First-principles data

| compound | case | theory | remark | result |
|---|---|---|---|---|
| NiOCp adsorbed on Ni(111) | - | rev-vdW-DF2 | - | shortest bond from adsorbate Ni to surface Ni 2.25 Å; shortest bond from adsorbate C to surface Ni 2.03 Å; shortest bond from adsorbate O to surface Ni 1.89 Å; Ni-C bond length within the adsorbate 2.02 Å; longest C-C bond length within the adsorbate 1.48 Å; Ni-O bond length within the adsorbate 1.87 Å |
| Ni(iPr-amd)2 adsorbed on Al/Ni-terminated NiAl(110) precovered with 21.9 Ni per nm² | 1.64 nm² cell, iPr-amd: N,N'-diisopropylacetamidinate | rev-vdW-DF2 | - | shortest bond from adsorbate Ni to surface Ni 2.33 Å; shortest bond from adsorbate N to surface Ni 1.91 Å; longest C-C bond length within the adsorbate 1.54 Å; longest Ni-N bond length within the adsorbate 1.93 Å; longest C-N bond length within the adsorbate 1.51 Å |
| Ni(CO)4 on unpassivated NiSi(010) in Pnma notation (short axis = b) | coverage 0.89 per nm², intact | r²SCAN+rVV10 | partly dissociated, with a bond stretched by over 18%; the thin slab distorts; the surface is metastable, as it has a lower form; at best metastable, as a reacted form is lower in r2SCAN+rVV10 | shortest bond from adsorbate Ni to surface Ni 2.44 Å; shortest bond from adsorbate Ni to surface Si 2.43 Å; shortest bond from adsorbate C to surface Si 1.98 Å; shortest bond from adsorbate C to surface Ni 1.82 Å; largest change in Ni-C bond length on adsorption 0.334 Å; largest change in C-O bond length on adsorption 0.031 Å |
| Ni(CO)3 on the Si-terminated (111) surface of NiSi2 | - | rev-vdW-DF2 | - | shortest bond from adsorbate Ni to surface Ni 2.61 Å; shortest bond from adsorbate Ni to surface Si 2.80 Å; longest Ni-C bond length within the adsorbate 1.82 Å; C-O bond length within the adsorbate 1.15 Å |